First-principles data

| formula | system | functional | d(Cr–O_carboxyl) [Å] | r(Cr-OH) [Å] | shortest Cr–O<sub>w</sub> bond distance [Å] | Cr–H2O bond length (max) [Å] |
|---|---|---|---|---|---|---|
| aqueous-phase [Cr(C<sub>2</sub>H<sub>3</sub>O<sub>2</sub>)(OH)(H<sub>2</sub>O)<sub>4</sub>]+ | octahedral, quartet, ligand bound by 1 carboxyl O; ligand, in any protonation state: acetate | B3LYP-D4/C-PCM with no outer waters | 1.949 | 1.866 | 2.015 | 2.096 |